Relaxed structures from a DFT study of these cases:
- C on O's site with added H near the interface of amorphous Al2O3 on amorphous InGaZnO4
- C on O's site near the interface of amorphous Al2O3 on amorphous InGaZnO4

They can include metastable forms and reference structures, such as a clean host or a free molecule. Learned potentials proposed many of the starting structures, and made any amorphous part.

A periodic cell (Al52CGa20HIn20O157Zn20, charge +3), relaxed in r2SCAN:
271
Lattice="11 0 0 0 11 0 0 0 25.6374" pbc="T T T"
O 7.519 9.466 0.228
Ga 8.294 3.703 0.276
O 0.28 9.902 0.256
In 2.518 3.886 0.436
Zn 6.908 0.245 0.661
Zn 3.533 0.501 0.664
O 5.694 7.165 0.705
Ga 5.758 5.276 1.006
In 9.379 9.097 0.983
O 8.949 5.297 1.067
In 10.924 6.126 1.123
In 3.562 7.479 1.075
O 5.843 3.21 1.151
O 1.381 7.681 1.157
O 3.868 5.265 1.406
O 3.065 2.184 1.635
O 9.018 2.635 1.639
Zn 10.914 2.9 1.59
O 3.319 9.778 1.616
O 0.399 0.984 1.742
Zn 1.431 9.589 1.855
O 0.919 4.443 2.143
O 5.801 0.309 2.387
O 8.76 10.602 2.436
O 9.555 7.583 2.49
Ga 5.78 2.152 2.574
O 6.328 5.44 2.881
Zn 8.422 5.841 2.878
Ga 10.329 0.305 3.045
O 4.175 7.539 3.116
Zn 4.311 4.8 3.29
Ga 2.732 2.016 3.404
Zn 8.791 2.865 3.53
O 0.35 9.735 3.519
In 4.24 9.801 3.483
O 4.504 2.795 3.848
O 0.831 6.691 3.752
O 7.081 2.11 3.907
O 9.699 4.536 3.999
Ga 0.859 4.828 3.988
Ga 10.577 8.027 3.97
In 7.31 10.83 4.039
O 2.93 0.387 4.184
Zn 2.646 7.12 4.233
In 6.024 7.14 4.212
O 6.027 9.208 4.325
O 1.546 3.012 4.408
O 10.047 1.405 4.508
O 2.945 5.215 4.589
O 8.017 6.79 4.913
Zn 1.565 10.248 5.016
O 2.88 8.845 5.071
Ga 5.458 2.159 5.379
O 8.649 10.018 5.465
Zn 0.128 2.677 5.705
O 6.363 3.915 5.672
O 6.337 0.656 5.829
O 10.541 8.108 5.796
In 9.119 5.126 5.905
O 0.49 4.918 6.014
O 5.015 6.862 6.081
In 2.685 4.027 6.289
In 9.697 0.434 6.49
C 7.214 4.209 6.513
In 8.537 8.194 6.54
O 4.041 2.312 6.565
O 0.803 10.764 6.747
Zn 0.373 6.684 6.841
In 3.864 8.408 6.842
O 9.58 2.575 6.984
Zn 2.671 0.936 7.175
O 1.424 2.566 7.223
O 4.079 10.428 7.351
H 6.947 3.89 7.563
Zn 5.245 5.891 7.645
O 9.37 6.395 7.575
O 1.784 7.769 7.641
In 6.329 10.774 7.671
O 6.982 8.738 7.812
O 3.943 4.521 7.907
Ga 0.85 9.376 8.003
O 8.416 0.279 8.186
Ga 4.401 2.761 8.514
O 6.12 1.957 8.572
In 8.185 2.356 8.629
O 10.197 9.118 8.769
In 0.212 3.169 8.854
O 4.306 8.258 8.959
O 3.346 1.246 9.113
Zn 8.451 5.652 9.183
O 6.238 5.908 9.276
Ga 3.884 10.18 9.271
O 2.01 9.83 9.408
O 10.902 1.202 9.505
O 9.277 3.926 9.461
Zn 2.371 7.5 9.568
In 6.394 8.188 9.762
O 5.698 10.429 9.769
O 1.694 3.969 10.013
Zn 1.641 0.629 10.076
In 9.433 10.896 10.097
O 4.588 3.425 10.341
Ga 10.102 7.943 10.256
O 0.593 6.917 10.385
O 8.377 7.194 10.357
Zn 6.074 1.29 10.537
Ga 4.928 5.235 10.529
O 8.078 1.476 10.613
O 3.454 6.411 10.701
Ga 2.907 3.047 11.17
O 9.871 9.389 11.422
O 2.176 1.458 11.674
In 1.183 5.32 11.666
O 3.451 9.354 11.797
In 9.14 2.744 11.921
O 5.976 8.52 11.934
Ga 4.316 7.529 11.993
O 5.59 5.958 12.108
Zn 7.685 6.331 12.145
O 5.218 1.233 12.22
O 10.917 3.674 12.254
O 8.124 4.52 12.398
O 2.9 4.306 12.48
Zn 5.002 10.345 12.47
O 10.138 0.995 12.772
Ga 0.965 1.253 13.042
Ga 9.873 9.003 13.239
O 8.368 7.808 13.295
Ga 2.329 9.094 13.302
O 0.593 8.268 13.444
Zn 4.352 4.917 13.513
O 3.309 7.333 13.482
Ga 5.936 2.029 13.682
O 7.807 2.163 13.724
O 0.55 5.627 13.658
Ga 6.751 8.473 13.835
O 1.597 10.745 13.863
O 5.886 3.829 13.997
Al 0.058 3.998 14.093
Al 7.74 4.073 14.077
O 6.262 10.219 14.067
O 1.005 2.517 14.315
Al 0.648 6.992 14.697
O 9.542 9.95 14.741
In 9.326 1.055 14.848
O 9.424 3.774 14.841
O 7.487 5.613 15.019
O 3.191 9.249 15.056
O 5.755 7.629 15.221
Al 3.687 7.526 15.328
O 5.315 1.461 15.358
O 4.163 5.714 15.356
Al 2.018 10.45 15.616
O 2.017 6.788 15.729
O 10.24 7.251 15.697
Al 6.177 10.948 15.688
O 3.092 3.425 15.802
Al 5.86 5.722 15.849
O 0.674 4.275 16.043
Al 1.433 2.529 16.07
Al 2.468 5.064 16.088
Al 8.656 6.514 16.072
O 7.809 0.341 16.229
O 2.288 1.012 16.283
Al 9.883 8.986 16.261
O 0.581 9.648 16.343
Al 4.612 2.782 16.402
O 8.19 8.26 16.361
O 10.559 1.877 16.468
Al 9.823 3.572 16.676
O 5.776 4.112 16.753
O 5.549 9.758 16.802
Al 6.536 8.238 16.955
O 8.09 2.806 17.249
O 8.93 5.14 17.189
O 3.974 7.676 17.294
O 6.663 6.408 17.371
Al 7.291 4.314 17.635
O 2.791 10.193 17.695
Al 7.894 1.157 17.793
O 4.32 1.962 17.919
O 2.53 5.218 17.853
Al 4.228 9.313 17.872
O 1.557 2.587 18.04
Al 1.069 9.602 18.048
Al 2.669 1.074 18.128
Al 2.747 6.883 18.337
O 10.159 9.098 18.392
O 10.337 3.515 18.491
Al 10.9 1.785 18.627
Al 1.17 4.304 18.644
O 1.388 7.969 18.57
O 6.483 0.538 18.658
O 9.335 0.804 18.738
O 6.749 8.51 18.731
O 0.884 0.198 18.811
O 0.134 5.752 18.871
Al 9.47 5.056 19.195
Al 7.215 6.793 19.158
Al 10.711 7.439 19.239
O 7.472 4.758 19.334
O 8.959 6.852 19.303
Al 5.124 1.533 19.469
Al 9.485 10.276 19.605
O 4.566 9.354 19.654
Al 6.391 9.981 19.805
O 3.355 0.911 19.879
O 3.468 6.743 19.946
O 1.888 4.236 20.341
O 0.453 1.904 20.429
O 5.963 6.404 20.368
O 5.988 2.819 20.453
O 8.013 10.166 20.504
Al 0.98 0.188 20.695
Al 6.159 4.635 20.782
Al 4.849 7.773 20.75
O 2.094 9.764 20.849
O 5.58 0.368 20.893
O 9.768 4.722 20.924
Al 3.77 10.501 20.939
O 0.108 7.489 20.976
O 10.469 10.31 21.03
Al 2.951 5.477 21.056
Al 1.297 2.989 21.463
O 6.199 8.794 21.491
O 4.384 4.591 21.653
Al 6.594 1.673 21.807
Al 0.05 5.789 21.788
Al 1.674 8.166 21.754
O 3.61 8.202 22.022
O 1.811 6.271 22.147
Al 7.608 9.618 22.135
O 8.266 2.329 22.234
O 7.2 4.845 22.294
Al 8.884 4.169 22.366
O 0.982 0.46 22.519
O 2.684 2.45 22.504
O 0.407 3.95 22.614
Al 10.616 10.215 22.836
O 3.867 10.925 22.758
Al 4.135 3.368 22.907
O 7.012 0.104 23.032
O 9.073 9.067 22.987
O 5.602 2.39 23.129
O 9.798 5.921 23.094
Al 2.458 0.838 23.291
O 0.781 8.849 23.271
Al 4.134 7.889 23.643
Al 6.598 5.751 23.688
O 5.04 6.434 23.698
Al 9.282 7.447 23.747
Al 5.352 10.81 23.731
Al 8.674 1.666 23.845
O 9.995 0.506 24.191
O 9.302 3.512 24.206
O 7.588 7.154 24.208
Al 0.078 3.936 24.301
O 5.329 9.113 24.272
O 4.055 3.482 24.686
O 2.821 8.007 24.791
O 2.138 0.527 24.96
Al 5.697 2.615 25.001
Al 1.04 8.38 25.002
O 6.707 4.594 25.079
O 5.182 0.79 25.235
O 7.49 1.934 25.174
O 0.994 5.145 25.187
O 10.272 7.654 25.218
Al 6.527 8.191 25.194
O 0.583 2.582 25.337
Al 0.432 0.735 25.483

A periodic cell (Al52CGa20HIn20O157Zn20, charge +3), relaxed in r2SCAN:
271
Lattice="11 0 0 0 11 0 0 0 25.6374" pbc="T T T"
Ga 8.329 3.71 0.232
O 7.55 9.483 0.267
O 0.303 9.904 0.272
In 2.551 3.905 0.465
Zn 6.889 0.248 0.7
Zn 3.545 0.522 0.691
O 5.724 7.167 0.713
Ga 5.788 5.272 1.028
O 8.989 5.31 0.992
In 9.411 9.101 1.026
In 10.967 6.122 1.1
In 3.597 7.503 1.105
O 5.854 3.216 1.176
O 1.415 7.69 1.166
O 3.903 5.282 1.444
O 9.063 2.636 1.567
Zn 10.963 2.887 1.576
O 0.431 0.971 1.742
O 3.083 2.199 1.664
O 3.384 9.794 1.652
Zn 1.489 9.608 1.858
O 0.964 4.438 2.132
O 5.875 0.347 2.446
O 9.63 7.55 2.487
Ga 5.86 2.184 2.628
O 8.838 10.52 2.58
Zn 8.465 5.833 2.802
O 6.402 5.447 2.887
Ga 10.406 0.303 3.094
O 4.25 7.567 3.139
Zn 4.322 4.824 3.328
Ga 2.763 2.029 3.434
Zn 8.899 2.89 3.453
O 0.441 9.723 3.547
In 4.375 9.84 3.503
O 0.943 6.678 3.785
O 7.176 2.18 3.926
O 4.552 2.82 3.892
O 9.759 4.618 3.904
Ga 0.833 4.804 3.989
Ga 10.675 7.993 3.953
O 3.015 0.395 4.203
In 6.109 7.178 4.188
In 7.483 10.916 4.225
Zn 2.752 7.112 4.32
O 6.184 9.25 4.338
O 10.004 1.477 4.43
O 1.535 2.988 4.429
O 2.979 5.192 4.647
O 8.054 6.828 4.954
Zn 1.686 10.196 5.016
O 3.043 8.839 5.147
Ga 5.34 2.145 5.47
Zn 0.095 2.395 5.712
In 9.096 5.15 5.829
O 10.562 8.071 5.773
O 6.29 0.684 5.867
H 7.829 2.543 5.931
O 8.699 10.202 5.867
C 7.54 3.595 6.014
O 0.443 4.865 6.017
O 5.113 6.784 6.032
O 6.306 3.808 6.143
In 2.558 3.992 6.312
O 3.91 2.258 6.593
In 8.578 8.214 6.59
Zn 0.38 6.629 6.795
O 0.972 10.666 6.792
In 4.083 8.335 6.898
Zn 2.663 0.824 7.213
O 9.652 2.344 7.248
O 1.36 2.475 7.22
In 9.873 0.176 7.277
Zn 5.38 5.564 7.416
O 4.14 10.353 7.457
O 9.302 6.326 7.554
O 1.894 7.603 7.586
In 6.333 10.779 7.731
O 6.89 8.711 7.765
O 3.86 4.492 7.92
Ga 0.989 9.193 7.941
O 6.036 1.98 8.55
Ga 4.29 2.731 8.506
O 10.237 9.004 8.496
O 8.27 0.21 8.64
In 8.062 2.367 8.707
In 0.13 3.064 8.834
O 3.285 1.202 9.133
Zn 8.342 5.614 9.137
O 4.336 8.182 9.059
O 6.234 5.749 9.157
O 10.818 0.99 9.39
O 2.006 9.705 9.421
Ga 3.876 10.074 9.377
Zn 2.34 7.361 9.513
O 9.215 3.906 9.563
In 6.402 8.2 9.741
O 5.658 10.436 9.873
Zn 1.586 0.52 10.02
O 1.589 3.931 9.99
Ga 10.048 7.996 10.097
O 4.51 3.38 10.341
O 0.51 6.918 10.323
O 8.319 7.227 10.274
Ga 4.876 5.208 10.399
Zn 5.89 1.379 10.547
In 9.32 0.177 10.647
O 3.355 6.321 10.714
O 7.865 1.716 10.768
Ga 2.814 3.034 11.15
O 9.851 9.348 11.374
O 2.069 1.433 11.598
In 1.151 5.347 11.638
O 3.466 9.353 11.75
In 9.072 3.012 11.853
Ga 4.295 7.495 11.943
O 5.539 5.932 11.989
O 5.976 8.477 11.973
Zn 7.587 6.44 12.082
O 5.141 1.237 12.283
O 10.915 3.686 12.269
Zn 5.041 10.33 12.437
O 10.067 1.015 12.527
O 2.815 4.251 12.502
O 8.113 4.692 12.481
Ga 0.894 1.241 12.974
Ga 9.867 8.951 13.207
O 8.345 7.825 13.301
Ga 2.329 9.102 13.257
O 0.594 8.267 13.421
Zn 4.317 4.892 13.461
O 3.304 7.35 13.452
O 0.527 5.642 13.64
Ga 5.936 2.047 13.69
O 7.814 2.222 13.736
O 1.545 10.745 13.809
Ga 6.734 8.487 13.868
O 5.87 3.853 13.981
Al 0.039 4.017 14.109
Al 7.712 4.134 14.113
O 6.273 10.241 14.078
O 0.842 2.433 14.315
Al 0.634 7.002 14.682
O 9.55 10.003 14.666
In 9.289 1.104 14.847
O 9.398 3.826 14.861
O 3.155 9.265 15.024
O 7.446 5.647 15.06
O 5.722 7.649 15.238
O 4.139 5.72 15.321
Al 3.665 7.541 15.306
O 5.332 1.489 15.376
Al 1.974 10.464 15.568
O 2.001 6.798 15.711
O 10.214 7.288 15.665
Al 6.173 10.967 15.702
O 3.066 3.417 15.765
Al 5.819 5.754 15.869
O 0.674 4.277 15.989
Al 1.397 2.523 16.055
Al 2.458 5.067 16.06
Al 8.64 6.541 16.078
O 7.814 0.347 16.241
Al 9.855 9.029 16.21
O 2.257 1.012 16.262
O 8.166 8.298 16.335
O 0.547 9.678 16.326
Al 4.59 2.799 16.401
O 10.514 1.895 16.479
Al 9.785 3.589 16.688
O 5.741 4.142 16.767
O 5.532 9.776 16.808
Al 6.522 8.26 16.968
O 8.919 5.17 17.198
O 8.059 2.835 17.25
O 3.955 7.689 17.281
O 6.649 6.433 17.389
Al 7.266 4.351 17.641
O 2.771 10.205 17.692
Al 7.885 1.182 17.803
O 2.516 5.226 17.827
O 4.293 1.975 17.914
Al 4.205 9.325 17.873
O 1.538 2.598 18.02
Al 1.045 9.617 18.035
Al 2.647 1.076 18.12
Al 2.734 6.89 18.328
O 10.155 9.121 18.402
O 10.327 3.535 18.489
O 1.377 7.982 18.549
Al 10.889 1.804 18.639
Al 1.172 4.316 18.65
O 6.47 0.559 18.655
O 6.756 8.534 18.736
O 0.874 0.215 18.807
O 9.323 0.832 18.753
O 0.135 5.765 18.878
Al 9.466 5.075 19.206
Al 7.214 6.816 19.174
Al 10.711 7.458 19.244
O 7.467 4.779 19.342
O 8.958 6.87 19.309
Al 5.107 1.551 19.468
Al 9.484 10.298 19.614
O 4.562 9.366 19.652
Al 6.387 10 19.811
O 3.342 0.921 19.878
O 3.464 6.754 19.935
O 1.911 4.239 20.33
O 0.463 1.921 20.43
O 5.96 6.422 20.377
O 5.977 2.836 20.451
O 8.011 10.188 20.508
Al 0.988 0.201 20.697
Al 6.155 4.651 20.795
Al 4.845 7.789 20.753
O 5.572 0.385 20.89
O 9.769 4.732 20.93
O 2.098 9.772 20.851
Al 3.771 10.514 20.943
O 0.114 7.503 20.978
O 10.473 10.332 21.036
Al 2.958 5.49 21.057
Al 1.32 2.998 21.463
O 6.199 8.814 21.486
O 4.386 4.606 21.663
Al 6.588 1.687 21.805
Al 0.053 5.8 21.796
Al 1.68 8.177 21.761
O 3.617 8.209 22.03
O 1.816 6.284 22.143
Al 7.614 9.627 22.137
O 8.262 2.332 22.224
O 7.204 4.856 22.3
Al 8.884 4.169 22.368
O 0.998 0.472 22.521
O 2.7 2.458 22.513
O 0.436 3.972 22.604
Al 10.626 10.224 22.841
O 3.88 10.929 22.765
Al 4.144 3.385 22.925
O 7.023 0.117 23.034
O 9.081 9.072 22.985
O 5.604 2.396 23.136
O 9.807 5.935 23.099
Al 2.472 0.845 23.302
O 0.796 8.861 23.278
Al 6.609 5.764 23.7
O 5.051 6.442 23.697
Al 4.156 7.903 23.654
Al 5.365 10.824 23.743
Al 8.667 1.646 23.831
Al 9.298 7.458 23.761
O 10.003 0.5 24.187
O 9.327 3.505 24.174
O 7.603 7.167 24.221
Al 0.108 3.926 24.291
O 5.362 9.124 24.281
O 4.072 3.493 24.704
O 2.85 8.031 24.808
O 2.16 0.517 24.97
Al 5.714 2.625 25.019
Al 1.065 8.395 25.011
O 6.716 4.593 25.081
O 7.496 1.941 25.164
O 1.03 5.136 25.174
O 10.297 7.669 25.225
Al 6.558 8.209 25.217
O 5.193 0.797 25.251
O 0.607 2.569 25.32
Al 0.449 0.73 25.486

A periodic cell (Al52CGa20HIn20O157Zn20, charge +3), relaxed in r2SCAN:
271
Lattice="11 0 0 0 11 0 0 0 25.6374" pbc="T T T"
O 7.55 9.441 0.225
O 0.302 9.875 0.247
Ga 8.297 3.697 0.254
In 2.536 3.869 0.431
Zn 6.932 0.222 0.604
Zn 3.54 0.487 0.653
O 5.701 7.152 0.682
Ga 5.783 5.272 0.987
O 8.955 5.288 1.042
In 9.409 9.066 0.985
O 5.88 3.203 1.109
In 10.931 6.101 1.072
In 3.575 7.455 1.075
O 1.395 7.655 1.146
O 3.894 5.239 1.411
Zn 10.912 2.854 1.54
O 3.056 2.164 1.616
O 9.008 2.622 1.621
O 3.364 9.765 1.612
O 0.401 0.954 1.718
Zn 1.475 9.57 1.835
O 0.881 4.414 2.111
O 5.912 0.279 2.374
Ga 5.886 2.117 2.501
O 9.614 7.541 2.489
O 8.831 10.547 2.453
O 6.385 5.431 2.858
Zn 8.423 5.849 2.852
Ga 10.397 0.256 3.063
O 4.203 7.524 3.108
Zn 4.386 4.738 3.275
Ga 2.82 2.016 3.405
Zn 8.892 2.83 3.522
O 0.429 9.693 3.518
In 4.273 9.755 3.491
O 4.611 2.763 3.751
O 0.914 6.624 3.757
O 7.147 2.14 3.892
Ga 0.671 4.784 3.943
O 9.714 4.552 3.995
Ga 10.66 7.98 3.955
In 7.378 10.724 4.027
O 2.96 0.366 4.162
Zn 2.711 7.046 4.258
In 6.01 7.067 4.269
O 6.066 9.143 4.305
O 1.631 3.086 4.373
O 10.115 1.399 4.49
O 3.33 5.277 4.757
O 8.018 6.75 4.942
Zn 1.636 10.201 5.035
O 2.952 8.795 5.098
Ga 5.701 2.128 5.227
O 8.756 9.986 5.446
Zn 0.269 2.575 5.7
O 6.424 0.58 5.795
O 10.572 8.043 5.769
In 9.07 5.108 5.934
O 6.471 3.761 6.026
O 0.564 4.898 5.992
In 2.633 4.069 6.24
O 5.169 6.856 6.217
O 4.122 2.218 6.257
In 9.739 0.407 6.526
In 8.578 8.179 6.546
O 0.853 10.729 6.742
C 7.48 3.829 6.76
H 4.434 2.911 6.891
Zn 0.394 6.651 6.851
In 3.904 8.342 6.891
O 9.882 2.47 7.078
Zn 2.778 0.905 7.202
O 1.61 2.519 7.217
O 4.109 10.391 7.384
Zn 5.322 5.649 7.618
O 9.449 6.392 7.595
O 1.8 7.742 7.651
In 6.333 10.774 7.686
O 7.045 8.754 7.823
O 4.093 4.165 7.853
Ga 0.873 9.362 8.007
O 8.383 0.375 8.155
In 8.041 2.51 8.495
O 5.98 1.839 8.713
O 10.183 9.138 8.717
In 0.256 3.025 8.828
Ga 4.362 2.671 8.987
O 4.307 8.226 8.997
O 3.314 1.142 9.178
Zn 8.713 5.595 9.245
O 6.139 5.88 9.326
Ga 3.916 10.116 9.317
O 2.026 9.741 9.445
O 0.025 1.084 9.533
O 9.369 3.844 9.545
Zn 2.337 7.54 9.611
In 6.397 8.117 9.729
O 5.742 10.325 9.795
O 1.653 3.97 10.034
In 9.409 10.949 10.025
Zn 1.694 0.499 10.234
Ga 10.053 8.001 10.231
O 8.371 7.154 10.333
O 0.525 6.947 10.367
O 8.106 1.534 10.542
Zn 6.215 1.099 10.618
O 4.459 3.498 10.622
Ga 4.881 5.295 10.597
O 3.383 6.434 10.761
Ga 2.719 3.139 11.366
O 9.806 9.437 11.388
In 1.06 5.393 11.68
O 2.171 1.465 11.77
In 9.145 2.797 11.847
O 3.423 9.391 11.812
Ga 4.292 7.564 12.019
O 5.958 8.518 11.96
O 5.228 1.202 12.219
O 5.546 5.988 12.177
Zn 7.665 6.351 12.159
O 10.938 3.658 12.268
O 8.125 4.547 12.395
Zn 4.976 10.335 12.529
O 2.722 4.41 12.645
O 10.089 1.018 12.767
Ga 0.899 1.242 13.08
Ga 9.841 9.048 13.214
O 8.357 7.831 13.288
Ga 2.297 9.106 13.322
O 0.555 8.289 13.429
Zn 4.31 4.937 13.53
O 3.272 7.37 13.496
Ga 5.91 2.043 13.672
O 7.772 2.182 13.691
O 0.348 5.676 13.651
Ga 6.733 8.475 13.838
O 1.555 10.744 13.889
O 5.853 3.845 13.988
Al 0.031 4.007 14.108
Al 7.721 4.074 14.063
O 6.251 10.221 14.088
O 0.963 2.513 14.339
Al 0.588 7.016 14.695
O 9.523 9.983 14.729
In 9.286 1.098 14.835
O 9.393 3.737 14.85
O 7.476 5.619 15.012
O 3.174 9.268 15.073
O 5.735 7.635 15.226
Al 3.655 7.54 15.335
O 5.296 1.474 15.353
O 4.138 5.733 15.371
Al 1.998 10.462 15.636
O 1.979 6.788 15.695
O 10.212 7.282 15.73
Al 6.159 10.964 15.696
O 3.073 3.437 15.801
Al 5.844 5.733 15.837
O 0.655 4.29 16.028
Al 1.414 2.539 16.079
Al 2.445 5.076 16.08
Al 8.627 6.535 16.08
O 7.792 0.361 16.229
Al 9.852 9.017 16.248
O 2.278 1.028 16.288
O 8.157 8.29 16.348
O 0.553 9.665 16.348
Al 4.593 2.793 16.398
O 10.542 1.883 16.495
Al 9.799 3.575 16.681
O 5.76 4.124 16.745
O 5.526 9.771 16.807
Al 6.51 8.25 16.949
O 8.916 5.15 17.184
O 8.071 2.817 17.258
O 3.944 7.686 17.292
O 6.661 6.416 17.361
Al 7.274 4.329 17.626
O 2.766 10.203 17.695
Al 7.88 1.168 17.796
O 2.506 5.232 17.844
O 4.308 1.973 17.918
Al 4.202 9.322 17.869
O 1.546 2.601 18.041
Al 2.655 1.086 18.128
Al 1.042 9.609 18.05
Al 2.727 6.89 18.341
O 10.142 9.11 18.401
O 10.325 3.528 18.491
Al 10.882 1.793 18.612
Al 1.155 4.314 18.643
O 1.371 7.978 18.57
O 6.47 0.54 18.654
O 9.316 0.817 18.745
O 6.729 8.512 18.727
O 0.867 0.208 18.808
O 0.123 5.763 18.875
Al 9.457 5.066 19.188
Al 7.202 6.8 19.152
Al 10.695 7.45 19.238
O 7.459 4.768 19.326
O 8.944 6.861 19.299
Al 5.114 1.537 19.463
O 4.551 9.358 19.65
Al 9.473 10.289 19.606
Al 6.378 9.985 19.798
O 3.345 0.917 19.876
O 3.458 6.748 19.943
O 1.888 4.239 20.332
O 0.442 1.909 20.423
O 5.988 2.819 20.442
O 5.952 6.406 20.363
O 8.001 10.166 20.497
Al 0.968 0.195 20.689
Al 4.841 7.776 20.744
Al 6.156 4.635 20.77
O 2.083 9.768 20.841
O 5.572 0.369 20.887
O 9.76 4.726 20.913
Al 3.758 10.502 20.93
O 0.098 7.493 20.975
O 10.458 10.318 21.029
Al 2.949 5.477 21.051
Al 1.3 2.987 21.448
O 6.19 8.794 21.485
O 4.381 4.587 21.641
Al 1.67 8.166 21.744
Al 6.599 1.668 21.79
Al 0.046 5.787 21.774
O 3.603 8.206 22.017
O 1.806 6.271 22.138
Al 7.605 9.61 22.125
O 8.271 2.322 22.218
O 7.202 4.838 22.277
Al 8.887 4.164 22.354
O 0.978 0.461 22.514
O 2.683 2.447 22.496
O 0.405 3.947 22.593
O 3.864 10.92 22.748
Al 10.616 10.207 22.828
Al 4.137 3.363 22.893
O 7.015 0.097 23.021
O 9.074 9.058 22.974
O 5.603 2.382 23.11
O 9.798 5.912 23.086
Al 2.457 0.834 23.281
O 0.787 8.846 23.264
Al 4.141 7.889 23.633
Al 6.601 5.751 23.664
O 5.043 6.431 23.672
Al 9.286 7.44 23.731
Al 5.353 10.805 23.712
Al 8.687 1.654 23.824
O 9.996 0.483 24.185
O 9.314 3.497 24.191
O 7.591 7.15 24.189
Al 0.093 3.911 24.28
O 5.34 9.111 24.265
O 4.066 3.473 24.672
O 2.835 7.999 24.788
O 2.149 0.501 24.948
Al 5.708 2.605 24.972
Al 1.057 8.368 24.988
O 7.501 1.92 25.147
O 6.719 4.595 25.051
O 5.192 0.782 25.222
O 1.021 5.116 25.162
O 10.284 7.638 25.2
Al 6.539 8.184 25.182
O 0.593 2.55 25.306
Al 0.442 0.704 25.467
